Computed values

We ran DFT (PBEsol) on Zn2Cd3SeTe4 (R3m) and found that its hole effective mass mh* harmonically averaged over directions is 0.154 mₑ, its Voigt–Reuss–Hill shear modulus is 17.50 GPa, its VRH Young's modulus is 46.60 GPa, its single-crystal elastic constant C11 is 72.55 GPa and its single-crystal elastic constant C12 is 33.26 GPa.